| formula | system | functional | remark | excess stress per face along the cell's 7.17 Å edge (positive if tensile) [N/m] | excess stress per face perpendicular to the cell's 7.17 Å edge (positive if tensile) [N/m] | magnitude of the shear excess stress per face along the cell's 7.17 Å edge [N/m] |
|---|---|---|---|---|---|---|
| a free-standing (111) film of 5 cation layers cut from polar orthorhombic (Pca21) ZrO2 | polar axis c, with 4 × (O added as a peroxide) on each face per 46 Å² cell | r2SCAN+rVV10 | not checked against measurements; includes the effect of the field from its faces' net charge | -1.29 | -0.72 | 0.59 |